{"formula": "rock-salt lead polonide(110) surface", "case": "9.3 Å slab", "xc": "HSE", "calculated direct gap Eg,dir [eV]": 1.115}
{"formula": "YScPt2", "sg": "Fm-3m", "xc": "PET-OMat-S (machine-learned potential)", "heat of formation [eV atom⁻¹]": -1.18}
{"formula": "ZrCuSiP", "sg": "P4/nmm", "case": "neutral zirconium monovacancy (VZr), simulation box of 32 atoms", "xc": "r2SCAN+rVV10", "near-Fermi-level density of states (DOS, window half-width ≈ 0.4 eV) [states/eV per atom]": 0.263}
{"formula": "WTiSi2C4", "sg": "P3m1", "xc": "GGA-PBEsol", "remark": "without LO-TO splitting", "highest phonon wavenumber at q = 0 (without LO–TO splitting) [1/cm]": 843}
{"formula": "Sc2TeS", "sg": "P63/mmc", "xc": "HISS", "calculated electronic band gap [eV]": 0.00}
{"formula": "LaIrGeN", "sg": "P4/nmm", "case": "(100) surface, 10.1 Å film", "xc": "HSE", "calculated electronic band gap [eV]": 0.00}
{"formula": "Co3Ni3Cu(10-10) surface", "sg": "P63/m", "case": "11.3 Å slab", "xc": "HSE", "remark": "doubtful: the cells may be in different spin or electronic states, so their differences needn't come from the stated change", "near-Fermi-level density of states (DOS, window half-width ≈ 0.2 eV) [states/eV per atom]": 0.210, "spin polarization P close to the Fermi level [%]": -5.17, "largest on-site spin moment [μB]": 2.209}
{"formula": "Cu4ZnCdGe2Te8", "sg": "C2", "xc": "GGA-PBEsol", "mean Cd–neighbor distance (4 nearest neighbors) [Å]": 2.771, "mean Zn–neighbor distance (4 nearest neighbors) [Å]": 2.638}